First-principles data

Calculations on Ba6MoWO12 (R-3) (+2% biaxial strain in the (10-10) plane, other dimensions held) with HSE06 yield a theoretical Eg of 3.94 eV.

With LAK, we obtain for AgRh2CoAl4 (R-3m) a D(E) averaged from about 0.2 eV below to about 0.2 eV above EF of 0.508 states/eV per atom.

Calculations on UBC (#63) ((001)-plane biaxial strain: +1.6%) with PBEsol (remark: without LO-TO splitting) yield a highest-frequency Γ mode without LO–TO splitting of 931 cm-1.

With PBEsol, we obtain for SnAg2STe2 (#156) a formation energy per atom of -0.13 eV/atom.